crystal; space group; system; theory; remark; result
beta-Y2Si2O7; -; -; M06-2X; -; "computed largest eigenvalue gap in the neighborhood of the Fermi level 8.999 eV; computed energy separation between the highest filled and lowest empty states 8.999 eV"
scheelite CaWO4(1 0 1) surface; -; 14.2-Å-thick slab; DFT-PBEsol; -; surface formation energy 0.62 J m-2
Ta2WRu9; P4/mmm; neutral Ta vacancy (VTa), cell size N_atoms = 48; optB86b-vdW; -; average DOS within approximately ±0.4 eV of the Fermi level 1.117 states/eV per atom
VCr3; P4/mmm; neutral O interstitial defect (O_i), cell size N_atoms = 32; r²SCAN-L; -; average DOS within approximately ±0.4 eV of the Fermi level 0.668 states/eV per atom
Ag2ZnSiO4; Pc; Ru dopant on an Ag site (RuAg) (site 2 of 2), dopant: Ru, 25%; MGGAC; -; "total spin moment per cell 3 μ_B; largest atomic spin magnetic moment 2.758 μ_B"
VMoB2; Pmc2_1; -; DFT-HSE06; -; "average DOS within approximately ±0.4 eV of the Fermi level 0.349 states/eV per atom; G_VRH 229.0 GPa; Hill-averaged Young's modulus 555.9 GPa; highest phonon frequency at q = 0 for the cell used in the calculation 745.7 cm⁻¹; energy of mixing ΔE_mix (reference states: VB and MoB, both in space group Pnma) -24.25 meV atom⁻¹; Hill-averaged Poisson ratio 0.213"
Ru2Si(0 0 1) surface; C2/m; 10.8-Å-thick slab; PET-OMAD-S (machine-learned potential); -; surface formation energy 2.54 J m-2
L12 CrPt3(3 1 1) surface; -; 4.7-Å-thick slab; DFT-HSE06; -; total magnetic moment per atom 0.77 Bohr magnetons per atom
Cu2Cr3TaS8; R-3m; Ni dopant on a Cr site (NiCr), substitution level 1/6; DFT-r2SCAN; not the ground state; "average DOS within approximately ±0.4 eV of the Fermi level 0.242 states/eV per atom; spin polarization near the Fermi level 64.48 %; total spin moment per cell 16.04 μ_B; largest atomic spin magnetic moment 2.896 μ_B"
Pd4Pt4In; I4/mmm; -; LDA (VWN); -; computed electronic band gap 0.00 eV
Sn3PtS6Se2; P3m1; neutral Pt-on-S antisite (PtS) (site 2 of 6), pure-element reservoirs, 36-atom supercell; rVV10; -; energy of formation 1.14 eV
ordered Ga0.6Al0.4P0.6Sb0.4(11-20) surface; R3m; 6.1-Å-thick slab; HISS+SOC; doubtful: this k-mesh is coarse for a metal; CBM depth below vacuum 4.71 eV